First-principles data

Compound, Case, Theory, Remark, Result
gaseous HfCp(NMe2)⁻, "doublet, anion of: (cyclopentadienyl)(dimethylamido)hafnium", ωB97X-D3(BJ), -, Hirshfeld charge on Hf 0.02 e; net Hirshfeld charge on the C₅H₅ ligand -0.56 e; Hirshfeld charge of the dimethylamido group -0.47 e; Hirshfeld spin density on Hf 0.79; Hirshfeld spin density on the cyclopentadienyl ligand 0.21; Hirshfeld spin density on the NMe2 ligand 0.00
gaseous Hf(MeCp)2(OMe)⁺, "singlet, cation of: methoxobis(methylcyclopentadienyl)hafnium", ωB97X-D3(BJ), -, Hirshfeld charge on Hf 0.76 e; Hirshfeld charge on each methylcyclopentadienyl ligand 0.18 e; net Hirshfeld charge on the methoxide ligand -0.13 e
gaseous Hf(OEt)4⁻, "doublet, anion of: tetraethoxohafnium", ωB97X-D3(BJ), the ion is at best metastable, Hirshfeld charge on Hf 0.51 e; least positive Hirshfeld charge on one ethoxo ligand -0.39 e; most positive Hirshfeld charge on one ethoxo ligand -0.36 e; Hirshfeld spin density on Hf 0.83; lowest Hirshfeld spin population on one ethoxo ligand 0.03; highest Hirshfeld spin population on one ethoxo ligand 0.04
gaseous HfF3(OH)⁺, "doublet, cation of: trifluoro(hydroxo)hafnium", ωB97X-D3(BJ), -, Hirshfeld charge on Hf 1.25 e; q_Hirshfeld per F atom -0.20 e; Hirshfeld charge on the OH ligand 0.36 e; Hirshfeld spin density on Hf 0.03; unpaired spin population on each fluorine from Hirshfeld analysis 0.00; unpaired spin population on the hydroxyl ligand from Hirshfeld analysis 0.96